N12 run on Fe4CoTl5 in #123 finished: density of states N(E) averaged over approximately EF ± 0.2 eV = 1.232 states/eV per atom, spin polarisation in the vicinity of the Fermi level = -68.30 %, maximum local spin moment = 2.308 Bohr magnetons